Task: estimate the revTPSS result for an ultrathin sheet of 2H-tungsten ditelluride [P6₃/mmc, hexagonal] (2 layers) (remark: doubtful).
Answer: conduction-band effective mass 0.45 mₑ